Calculated properties

Formula, System, Method, Remark, Vertical trap level above the valence band edge for q = +1 → +2 [eV], Vertical trap depth below the conduction band edge for q = +1 → +2 [eV]
amorphous ZrO2, "S on Zr's site, mean over sites", HSE, this method missed its lab check; a learned potential made the glass; often inside a band, 0.02, 5.19